PBEsol ΔSCF on r²SCAN geometries predicts that interstitial Au in diamond cubic Si in Fd-3m (charge +1, atom: Si with 4 Si at 2.32 to 2.57 Å and 1 Au at 2.45 Å, 2.4 Å from the defect) (remark: such values missed their lab check; one k-point can split like atoms by about 0.3 eV; the frozen core may make Si's shifts 10 to 20% too large) has a Si 2p core-level shift relative to the perfect crystal of 0.56 eV.
r²SCAN ΔSCF on HSE06 geometries gives a Si atom (bonded to 2 O at 1.65 to 1.66 Å and 2 Si at 2.32 to 2.35 Å; 0.7 Å from the defect's centre; 0.9 Å into the Si from the interface) at a regular Si-Si bond with added H (charge -1; 0.5 Å into the Si from the interface) in a stack of Si(001) with an overlayer of SiO₂ (model 3) (remark: atoms' shifts narrowly missed their lab check; one small model of the interface; the passivant doesn't stay bonded at the defect; the named bond stays whole, and another breaks; the frozen core made Si's shifts 12% too large in test molecules) a Si 2p core-level shift (CLS) referenced to the same atom in the defect-free cell of -0.37 eV.